When (dimethylamino)trimethylsilane adsorbed on amorphous SiO2 slab terminated by 4.1 F per nm² (1.45 nm² supercell, gas pressure 10 Pa) is calculated with transition-state theory on rev-vdW-DF2//r²SCAN+rVV10 (remark: not checked against measurements; one patch of a glass that a learned potential made; the slab has a lower form), the lg θeq for molecular adsorption at 250 °C, with no reactions considered is -9.1.